Simulation summary

We ran HSE06 hybrid DFT on CdAl4As4Se (space group R3m) and found that its net magnetization is 0.0 μ_B/atom.
We ran AMSET without the carriers' screening of phonons (r²SCAN's bands fitted to HSE06's, with spin-orbit coupling) on Ca4Cu2O7 (space group P21/c) and found that its hole mobility at 600 K (AMSET) is 2 cm² V⁻¹ s⁻¹, its p-type PF_max (AMSET, 600 K) is 1.6 μW/(cm K²), its p-type Seebeck coefficient S (10¹⁹ cm⁻³, 600 K, AMSET) is 436 μV/K, its dimensionless figure of merit at 600 K, optimized over hole concentration, for an assumed phonon thermal conductivity is 0.09, its hole drift mobility along the second-best axis at T = 600 K from AMSET is 2 cm² V⁻¹ s⁻¹ and its Fröhlich scattering rate for holes in the pristine material at 600 K is 383.2 per ps.
When LiPdSn (space group P4/nmm) is calculated with r²SCAN+rVV10, from the Fermi surface, the directionally averaged Drude plasma energy is 5.50 eV.
When LaRhGa6 (space group P4/mmm) is calculated with r2SCAN meta-GGA, the E_form is -0.6 eV atom⁻¹.
We ran r²SCAN+U on MgCrVO4 (space group Imma) and found that its bulk modulus B is 182 GPa.
We ran HSEsol, of the electrons alone, at long wavelengths on ordered GeTe0.5Se0.5 (space group Pm) and found that its birefringence is 0.462 and its refraction index is 5.049.
We ran r2SCAN meta-GGA on Mn2Fe3In3 (space group Immm) and found that its net magnetization is 0.0 μ_B/atom.
When Y3Co2B2N3 (space group I4/mmm) is calculated with r²SCAN, for the best-conducting or the mean polarisation (remark: above a zero of ε1 at 0.48 eV that is too damped to count), the lowest plasmon energy (best-conducting or mean polarization) is 13.04 eV.